GaGeVO6 in No. 5
functional: DD-r2SCANH with spin-orbit coupling
bandgap difference (lowest direct − fundamental, DD-r2SCANH): 0.04 eV

PdInSb in No. 216
functional: r2SCAN+rVV10
magnetic moment per atom: 0.00 μB per atom

cubic Sr2Si in No. 225
functional: r2SCAN
crystal density: 3.04 g/cc
E_hull (compound itself excluded from the hull): 6 meV/atom
cohesive energy: 3.21 eV per atom

Ba3AsBr3 in No. 221
functional: r2SCAN+rVV10
magnetic moment per atom: 0.00 μB per atom

AgO in No. 131, ISPIN = 1
functional: r2SCAN
enthalpy of formation: -0.07 eV per atom
experimental value: Ag2O2 (P21/c): formation enthalpy = -5.8 kcal/mol, or -0.0629 eV/atom (298 K)

RuIrP in No. 216
functional: PBEsol
magnetic moment per atom: 0.00 μB per atom

PtZnSi in No. 62
functional: r2SCAN, for the best-conducting or the mean polarisation
lowest plasmon energy (best-conducting or mean polarization): 17.63 eV

AcCuSnSe3 in No. 63
functional: HSE06
calculated lowest direct bandgap: 1.57 eV